First-principles data

MgZn3Se3Te [P3m1], (11-20) surface, 4.1 Å film by HSE06 hybrid DFT => γ_surf 0.25 J m⁻²
BaLaTe₂ [P6₃/mmc, no. 194], neutral La monovacancy, supercell size: 32 atoms by vdW-DF2 => density of states within about 0.4 eV of the Fermi energy 0.534 states/eV per atom
RuFeAl2 [Fm-3m], Pb substituting for Al, 1 in 16 by AM05 (remark: doubtful) => total magnetization of the cell 9.316 μB
W3MoSe8 [P-6m2] by r²SCANh => computed widest DOS gap near the Fermi level E_F 1.534 eV, computed HOMO-LUMO energy gap ΔE_HL 1.534 eV
Sc₄Sb₃Te [Cmmm, no. 65], substitutional In impurity at the Sc site (next to 5 Sb and 1 Te), 1/16 substitution by r2SCAN meta-GGA => lattice parameter a 8.374 Å, unit-cell edge length b 11.82 Å, lattice parameter c 4.185 Å, mean distance between the dopant and its 6 nearest neighbours 3.024 Å, per-atom volume change ΔV/V_0 1.695 %
(010) TaNiP surface [Pnma, no. 62], 5.3 Å thick film by PET-MAD-S 1.6 (machine-learned potential) => γ_surf 2.28 J m⁻²
Pb2Si7Ge [Cm] by r2SCAN meta-GGA => density of states within about 0.4 eV of the Fermi energy 0.098 states/eV per atom, mixing energy relative to PbSi₄ and PbGe₄ in the Imm2 structure -5.040 meV/atom
Be6NiZn [R-3m], (11-20) surface, 7.3 Å film by DFT (PBEsol) => work function 5.02 eV
(110) Fe₂CoPd₃ surface [P4/mmm, no. 123], 3.7 Å thick film by HSE06 hybrid DFT => computed VBM–CBM gap 0.00 eV
(100) sodium nickel oxide surface [Pmmn, no. 59], 8.4 Å thick film by r²SCAN+rVV10 => work function 4.23 eV
Zr2Pt2GaBi [I-42d], (110) surface, 4.5 Å film by r2SCAN meta-GGA => γ_surf 1.57 J m⁻²
rock-salt HfN [Fm-3m], Mg substituting for Hf, 1 in 27 by MACE-MPA-0 (machine-learned potential) => substitution energy 0.87 eV
RbTl₂NbSe₄ [I4̄2m, no. 121] by RS-DDH => median of the energy distribution of optical transitions 5.245 eV
(101̄1) Fe₃Ga₂ surface [R3̄m, no. 166], 13.5 Å thick film by HSE12 => net spin moment 1.63 μB/atom
Th3P4-type La₃Te₄ by r²SCAN+SOC => density of states within about 0.4 eV of the Fermi energy 0.785 states/eV per atom
OsCd₂C₆N₆ [P3̄1m, no. 162], substitutional S impurity at the N site, 1/18 substitution by r2SCAN meta-GGA => computed widest DOS gap near the Fermi level E_F 1.882 eV, computed HOMO-LUMO energy gap ΔE_HL 0.791 eV
(112̄0) Mg₄Pd₂GaAl surface [P6̄m2, no. 187], 6.6 Å thick film by DFT (PBEsol) => γ_surf 1.16 J m⁻²
CsRbMg₄Hg₄As₆ [Fmmm, no. 69] by SG4 => average volume per atom 26.0 A^3/atom
NbNi2 [I4/mmm] by HSE06 hybrid DFT => density of states within about 0.4 eV of the Fermi energy 0.370 states/eV per atom
In₂Ga₂Al₂P₃Sb₂As [P1, no. 1] by PET-OMat-S (machine-learned potential) => aggregate compressional wave velocity V_P 4.577 km s⁻¹, polycrystalline transverse sound velocity 2.572 km s⁻¹, Debye temperature from elastic constants 287.7 K
TaNb9 [P4/mmm], (110) surface, 9.2 Å film by r2SCAN meta-GGA => γ_surf 2.23 J m⁻²
CaTiGe2O7 [C2], N substituting for O (site 2 of 4), 1 in 21 by DD-r²SCANH => computed widest DOS gap near the Fermi level E_F 4.655 eV, computed HOMO-LUMO energy gap ΔE_HL 4.655 eV, total magnetization of the cell 1 μB, maximum local spin moment 0.688 μB
H₄Mn₂P₂SO₉ [P1, no. 1], closely spaced dopants by DFT (PBEsol) (remark: not the ground state) => lattice parameter a 6.872 Å, unit-cell edge length b 7.747 Å, lattice parameter c 8.053 Å, d_min(S–S) 3.150 Å
La3Ni3Ge2 [Cmcm], (001) surface, 7.9 Å film by optB88-vdW => work function 2.90 eV
YSc₃Al₄ [Im3̄m, no. 229] by DFT (PBEsol) => formation energy per atom -0.44 eV/atom
(110) La₂O surface [P4/mmm, no. 123], 12.8 Å thick film by DFT (PBEsol) => work function 2.41 eV
HfNiAl [P6̄2m, no. 189], neutral Ni monovacancy (6-fold site), supercell size: 27 atoms by DFT (PBEsol) => density of states within about 0.4 eV of the Fermi energy 0.528 states/eV per atom
BaCa2MgSi2O8 [P-3], Fe substituting for Si, 1 in 6 by DFT (PBEsol) => substitution energy 6.38 eV
LaY₂Ni₉ [C2/m, no. 12], substitutional Co impurity at the Ni site (site 3 of 3), 1/27 substitution by r2SCAN meta-GGA => lattice parameter a 8.629 Å, unit-cell edge length b 4.991 Å, lattice parameter c 8.557 Å
Sc₄Pb₅Ge₃ [Cm, no. 8] by BLYP (remark: doubtful: it includes the strain energy of another functional's geometry) => formation energy per atom -0.13 eV/atom
Bi3SbS6, (110) film, about 8 Å thick (on the ordered crystal's own axes), with O for the outermost S by HSEsol => ionization potential (IP) 5.39 eV
HfTiSe₃Te [Pm, no. 6] by rVV10 => density of states within about 0.4 eV of the Fermi energy 0.356 states/eV per atom